{"compound": "conversion of the ring substituent C(CH₂)₂ to C(CH)(CH₂) in adsorbed cyclo[C(C(CH₂)₂)CH(O)CHC(C)CHCH] by O*, with formation of OH*, on Ru(0001)", "method": "harmonic transition-state theory on rev-vdW-DF2", "remark": "this method missed its lab check on barriers", "log10 of the forward rate constant in s⁻¹ (200 °C, per site at unit coverages)": -6.0, "log10 of the forward rate constant in s⁻¹ (300 °C, per site at unit coverages)": -2.6, "log10 of the forward rate constant in s⁻¹ (400 °C, per site at unit coverages)": -0.2, "log10 of the backward rate constant in s⁻¹ (300 °C, per site at unit coverages)": 4.7}